DFT results

Within GGA-PBE, LiSc3 (Pm-3m) (remark: doubtful: the cell and its end members may not have kept one structure) is found to have an energy of mixing from Sc and Li in the Fm-3m structure of 192.6 meV/atom.